Simulation summary

dissociation of adsorbed MoO into adsorbed Mo and O on Mo(110) with 7.1 preadsorbed C atoms per nm², surface cell area 1.12 nm² by harmonic transition-state theory on rev-vdW-DF2 (remark: this method missed its lab check on clean surfaces' barriers; the surface itself rearranges; the layer rearranges into a lower form than its reference; the layer has a lower arrangement that the search missed; the layer rearranges into a higher form than its reference, and a lower one may exist; the search may have missed a lower arrangement of the layer; may include a further rebuilding of the surface; only an estimate, as no saddle converged) => log10 of the backward rate constant in s⁻¹ (300 °C, per site at unit coverages) 5.0